Computed values

- calcium copper silicide (Ca2CuSi) [Fm-3m]: r2SCAN+SOC electronic DOS in a window of about ±0.2 eV centered on the Fermi energy 0.420 states/eV per atom, mean magnitude of the group velocity on the Fermi surface 5.338 10⁵ m/s
- tin molybdenum sulfide (SnMoS4) [Pm]: LAK electronic DOS in a window of about ±0.2 eV centered on the Fermi energy 0.271 states/eV per atom
- EuAg5 intermetallic [F-43m]: HSE06 hybrid DFT electronic DOS in a window of about ±0.2 eV centered on the Fermi energy 0.414 states/eV per atom, spin polarisation near the Fermi level 30.52 %, maximum site-projected spin moment 7.040 μ_B
- AuPt2Zn [I-4m2], -1% biaxial strain in the (001) plane: r2SCAN meta-GGA electronic DOS in a window of about ±0.2 eV centered on the Fermi energy 0.557 states/eV per atom, mean magnitude of the group velocity on the Fermi surface 4.590 10⁵ m/s, strain-induced change in total energy 1.385 meV atom⁻¹, average in-plane stress (σxx + σyy)/2 (tensile > 0) -1.430 GPa